{"compound": "Ba2AuS2Br", "space_group": "R-3m, rhombohedral", "method": "DFT-r2SCAN", "remark": "doubtful", "directionally averaged hole effective mass (harmonic mean) [m₀]": 3.076}
{"compound": "Cd2Zn2S3Se", "space_group": "Fmm2, orthorhombic", "system": "tellurium substituting for sulfur (site 2 of 2), 1 in 12", "method": "TM", "theoretical widest gap in the density of states around E_F [eV]": 1.074, "theoretical highest occupied to lowest unoccupied eigenvalue gap [eV]": 1.074}
{"compound": "fergusonite GdNbO4 (010) surface", "system": "11.0 Å film", "method": "DFT-PBEsol", "E_vac − E_CBM [eV]": 4.30}
{"compound": "WMoS3Te", "space_group": "Pm", "system": "sheet, 1 layer", "method": "rev-vdW-DF2", "remark": "doubtful", "E_vac − E_CBM [eV]": 3.74}
{"compound": "Au6AgSn", "space_group": "P-6m2", "system": "neutral Ag interstitial, 24-atom cell", "method": "r²SCAN+SOC", "electronic DOS in a window of about ±0.4 eV centered on the Fermi energy [states/eV per atom]": 0.264}
{"compound": "HfTaNb2C4", "space_group": "R3m, rhombohedral", "method": "PET-MAD-S 1.6 (machine-learned potential)", "bulk modulus B_0 [GPa]": 240}
{"compound": "Ir2Si", "space_group": "Pnma, orthorhombic", "method": "DFT (LDA)", "electronic DOS in a window of about ±0.4 eV centered on the Fermi energy [states/eV per atom]": 0.500}
{"compound": "MgAl2O4", "space_group": "I41/amd", "system": "Sb substituting for Al, 1 in 8", "method": "DFT-PBEsol", "ΔE_sub [eV]": 7.05}
{"compound": "CsCuF3 (101) surface", "space_group": "P4/mbm, tetragonal", "system": "8.4 Å film", "method": "r²SCAN+D3(BJ)", "E_vac − E_CBM [eV]": 5.12}
{"compound": "Ti6CuGa2", "space_group": "P-62m, hexagonal", "method": "DFT-r2SCAN", "volume [A^3/atom]": 16.1}
{"compound": "Co4Pd (11-20) surface", "space_group": "R-3m, rhombohedral", "system": "5.1 Å film", "method": "DFT-HSE06", "remark": "doubtful: the cells may be in different spin or electronic states, so their differences needn't come from the stated change", "magnetic moment [μB/atom]": 1.69}
{"compound": "Cd2Hg3Se2TeS2", "space_group": "Pm, monoclinic", "method": "AM05", "remark": "doubtful: it includes the strain energy of another functional's geometry", "formation enthalpy [eV per atom]": -0.35}